{"formula": "Al3CuCo", "sg": "P3m1", "xc": "PET-OMat-S (machine-learned potential)", "K0 [GPa]": 120}